DFT results

We ran rev-vdW-DF2 on CF₃/Co(0001), clean surface (intact molecule, surface coverage 1.19 nm^-2) and found that its shortest bond from adsorbate C to surface Co is 1.95 Å.